Simulation summary

| Crystal | Space group | Case | Method | Remark | Result | expt. |
|---|---|---|---|---|---|---|
| Ti3H | P-3m1 | (0001) surface | RPBE | - | RPBE adsorption energy of O -1.06 eV; adsorption energy of H₂O calculated with the RPBE functional -0.05 eV; RPBE ΔΔE_ads (O − H₂O) -1.01 eV | - |
| Mg₁₅V₂O₁₈ | C2/m | - | r2SCAN+U | the magnetic order is undecided | largest local moment 1.51 μB; saturation magnetic polarisation J_s 0.00 T; energy advantage of parallel spin alignment over the best alternative arrangement 0.0 meV per magnetic atom | - |
| ZrTiCu₂GeSi | I4mm | - | r2SCAN | - | V/N 15 Å3/atom | - |
| Ba₂Ag₂CdTe₂SeF₂ | Imm2 | - | r2SCAN | - | V/N 26 Å3/atom | - |
| Y₇TiGeW₇O₃₂ | P1 | - | HSE06 | - | E_f -2.6 eV/atom | - |
| Ba₅NiBi₂ | Pbam | - | r2SCAN+rVV10 | - | E_f -0.7 eV/atom | - |
| CsKPtTe₃ | P1̄ | - | r2SCAN+rVV10 | - | V/N 38 Å3/atom | - |
| KZn₇Pd₇AuF₄₈ | R3 | - | r2SCAN0 | - | theoretical bandgap energy 3.8 eV | - |
| Na₄Zn₃S₅ | Pnma | (010) slab | r2SCAN | - | specific surface energy 0.6 J m⁻² | - |
| Cu₃ZnRuIr₃Te₁₆ | R3̄ | - | r2SCAN+rVV10 | - | E_f -0.2 eV/atom | - |
| Cs₂Ba₂₅Ti₂O₂₈ | P4mm | compare: mixture | RPBE | - | V_RPBE 27.01 Å3/atom; energy of formation E_f at the RPBE level -2.323 eV/atom | - |
| UCo₂Ni₃ | R3m | - | r2SCAN | - | compression modulus 174 GPa | - |
| Hf₂Re | Cmcm | (010) slab | r2SCAN | - | work function Φ 2.9 eV | - |
| CsMn₂NbWSi₈O₂₄ | P2 | - | r2SCAN | - | density ρ 3.60 g cm⁻³; E_hull (compound itself excluded from the hull) 50 meV per atom; cohesive energy (E_coh) 6.21 eV/atom | - |
| Sr₈Ca₇CuO₁₆ | Fmmm | - | r2SCAN0 | - | magnetization M 0.0 μB per atom | - |
| Na2LiBiO4 | P-1 | - | r2SCAN+rVV10 | - | density ρ 5.58 g cm⁻³; cohesive energy (E_coh) 3.83 eV/atom | - |
| Cs₂SnTe₄ | P1̄ | - | r2SCAN+rVV10 | - | density ρ 4.78 g cm⁻³; E_hull (compound itself excluded from the hull) 37 meV per atom; cohesive energy (E_coh) 2.89 eV/atom | Cs2SnTe4 (orthorhombic): density 5.04 g/cm³ (single crystal, calculated from lattice parameters, X-ray) |
| RuIr₃Ga₄ | Im3̄m | (100) slab | r2SCAN | - | work function Φ 4.6 eV | - |
| GeAsS₃Cl | P3̄ | - | HSE06+D3 | - | magnetization M 0.0 μB per atom | - |
| NiGaSi | F-43m | - | r2SCAN | - | E_f -0.3 eV/atom | - |
| PbS₂ | I4/mcm | - | r2SCAN | - | modulus of rigidity 25 GPa; modulus of elasticity 65 GPa | - |
| Al₈Sb₂Te₉ | P2₁ | - | r2SCAN | - | E_f -0.5 eV/atom | - |
| ilmenite-type NiMnO₃ | R3̄ | - | HSE06 | - | magnetization M 0.2 μB per atom | saturation moment per atom 0.152 μB (0 K) |
| CaV7O8 | C2/m | - | r2SCAN+U | - | E_f -2.3 eV/atom | - |